At the r²SCAN level, trigonal Ta4CN (space group P-3m1) shows a density of 15.28 g/cm3, a decomposition energy ΔE_d (compound minus competing phases) of 58 meV/atom, a cohesive energy per atom of 8.19 eV per atom and a N(E_F) of 0.38 per eV per atom.
According to r²SCAN, monoclinic LiRuO2 (space group C2/m) has a density of 6.29 g/cm3, a decomposition energy ΔE_d (compound minus competing phases) of 86 meV/atom and a cohesive energy per atom of 4.82 eV per atom.
According to r²SCAN, orthorhombic LaFeO3 (space group Pnma) has a density of 6.64 g/cm3, a decomposition energy ΔE_d (compound minus competing phases) of -70 meV/atom and a cohesive energy per atom of 6.21 eV per atom. In the lab, it shows a density of 6.63 g/cm³ (orthorhombic).
At the r²SCAN level, TiTaNi6 (space group P-6m2) shows a density of 10.30 g/cm3, a decomposition energy ΔE_d (compound minus competing phases) of 11 meV/atom, a cohesive energy per atom of 5.46 eV per atom and a N(E_F) of 0.43 per eV per atom.
At the r²SCAN level, tetragonal Mo4N3 (space group I4/mmm) shows a density of 9.14 g/cm3, a decomposition energy ΔE_d (compound minus competing phases) of 219 meV/atom and a N(E_F) of 0.65 per eV per atom.
According to r²SCAN, tetragonal Nb4Ni5Sn5 (space group I-4) has a density of 8.02 g/cm3, a decomposition energy ΔE_d (compound minus competing phases) of -66 meV/atom and a cohesive energy per atom of 4.96 eV per atom.
At the r²SCAN level, Ti6Sn2C (space group Fm-3m) shows a density of 6.08 g/cm3, a decomposition energy ΔE_d (compound minus competing phases) of 22 meV/atom, a cohesive energy per atom of 5.19 eV per atom and a N(E_F) of 0.34 per eV per atom.
According to r²SCAN, orthorhombic Sc4BiS2 (space group Cmcm) has a density of 5.15 g/cm3, a decomposition energy ΔE_d (compound minus competing phases) of 9 meV/atom, a cohesive energy per atom of 4.96 eV per atom and a N(E_F) of 0.38 per eV per atom.
According to r²SCAN+rVV10, tetragonal Mg4TeSe2S (space group P-4m2) has a density of 3.22 g/cm3, a decomposition energy ΔE_d (compound minus competing phases) of 48 meV/atom and a cohesive energy per atom of 3.65 eV per atom.
At the r²SCAN level, LaGeBO5 (space group P31) shows a density of 5.15 g/cm3, a decomposition energy ΔE_d (compound minus competing phases) of -5 meV/atom and a cohesive energy per atom of 6.30 eV per atom.
According to r²SCAN+rVV10, orthorhombic AuSbSe (space group Pca2_1) has a density of 8.46 g/cm3, a decomposition energy ΔE_d (compound minus competing phases) of 31 meV/atom and a cohesive energy per atom of 3.24 eV per atom.
At the r²SCAN+rVV10 level, InSiS3 (space group R-3) shows a density of 3.65 g/cm3, a decomposition energy ΔE_d (compound minus competing phases) of -4 meV/atom and a cohesive energy per atom of 4.08 eV per atom.